PBEsol predicts that the band of the symmetric B-H stretch of BH2 bonded to Ge and Si (one mode per cell) at the reacting site after the step BH3(g) + H* → BH2* + H2(g) (at a surface Ge atom next to Si) on H-terminated Si(001)-(2×1) (slab model with a cell area of 2.4 nm²) (remark: not checked against measurements; the product may have lower forms; rough, from few k-points) has a sum of the two in-plane components of the infrared intensity per cell of 140 km/mol.
rev-vdW-DF2 predicts that the band of the bend of OH bonded to Hf (mixed with the bend of OH bonded to two Hf; the higher in wavenumber of 2 such; one mode per cell) on a-HfO₂ surface at a coverage of 6.7 OH/nm² (slab model with a cell area of 1.2 nm²) (remark: not checked against measurements; one small patch, and a learned potential made the glass) has an integrated IR absorption intensity per cell, polarised along the surface normal of 8.3 km/mol.
rev-vdW-DF2 gives the band of the scissor of NH2 bonded to Si (7 modes per cell) at the reacting site before the step N-H* + HfCl4 → N-HfCl3* + HCl on (101) facet of SiO₂ (α-cristobalite) terminated by NH₂ at an areal density of 4.9 nm⁻² (slab model with a cell area of 1.6 nm²) (remark: not checked against measurements; one of several forms of this termination) an integrated IR absorption intensity per cell, polarised along the surface normal of 150 km/mol.
r2SCAN+rVV10 gives the band of the Ge-Cl stretch of Cl bonded to Ge (one mode per cell) at the reacting site after the step Ge-H* + HfCl4 → Ge-Cl* + HfHCl3 on H-terminated Ge(100)-(2×1) (one H per dimer atom) (slab model with a cell area of 1.3 nm²) (remark: not checked against measurements; this method's intensities are noisy on Si and Ge, and weak ones by twofold or more; the product may have lower forms) an integrated IR absorption intensity per cell, polarised along the surface normal of 18 km/mol.
rev-vdW-DF2 gives the band of the symmetric N-H stretch of weakly hydrogen-bonded NH2 bonded to Si (4 modes per cell) at the reacting site before the step N-MoF5* + NH3 → N-MoF4(NH2)* + HF (earlier: MoF6 binds at N-H and loses F as HF; one surface proton had also moved) on NH₂/NH-terminated β-Si₃N₄(0001) (6.0 NH₂ nm⁻², 6.0 NH nm⁻²) (slab model with a cell area of 1.5 nm²) (remark: not checked against measurements) an integrated IR absorption intensity per cell, polarised along the surface normal of 25 km/mol.
PBEsol gives the band of the antisymmetric deformation of SiH3 bonded to Si (4 modes per cell) at the reacting site after the step Si2H6(g) → SiH3* + SiH3* (at the two atoms of one dimer (bare Si and bare Si)) on 2×1 Si₀.₅Ge₀.₅(001) with an adlayer of hydrogen everywhere but the reacting site (slab model with a cell area of 2.5 nm²) (remark: not checked against measurements; the product may have lower forms; rough, from few k-points) a sum of the two in-plane components of the infrared intensity per cell of 250 km/mol.
r2SCAN+rVV10 gives the band of the C-H stretch of CH3 bonded to N (the 2nd highest in wavenumber of 3 such; 2 modes per cell) at the reacting site after the step SiMe3(NMe2) → SiMe3* + NMe2* on bare α-Al2O3(0001) (1.4 nm² cell) (remark: not checked against measurements; the product may have lower forms) an integrated IR absorption intensity per cell, polarised along the surface normal of 100 km/mol.